Computed values

hydroxylated monoclinic HfO$_2$($\bar{1}$11) with terminal and bridging OH densities of 2.3 and 2.3 nm⁻² respectively, band of the Mo-Cl stretch of Cl bonded to Mo (mixed with the Hf-O stretch of O bonded to Hf and Mo; one mode per cell) at the reacting site before the step O-H* + O-MoO2Cl* → (O)2MoO2* + HCl (earlier: MoO2Cl2 binds at O-H and loses Cl as HCl), A$_{cell}$ = 1.3 nm²
functional: PBEsol
remark: not checked against measurements; other bonds also changed, which the equation doesn't show
IR intensity per cell from the dynamic dipole normal to the surface: 0.0 km/mol

m-ZrO$_2$, Al on the Zr site complexed with Si on the Zr site (Al$_\text{Zr}$–Si$_\text{Zr}$), charge -1, atom: O with 1 Si at 1.66 Å, 1 Al at 1.98 Å and 1 Zr at 2.19 Å, 1.7 Å from the defect
functional: r2SCAN ΔSCF
remark: such values missed their lab check
O 1s XPS chemical shift vs. the equivalent site in the defect-free crystal: 0.74 eV
O 1s binding energy minus its site-averaged value in the defect-free lattice: 0.52 eV
O 1s initial-state CLS vs. the equivalent site in defect-free bulk: 0.09 eV
final-state term of the O 1s CLS (referenced to the equivalent site in the defect-free bulk): 0.65 eV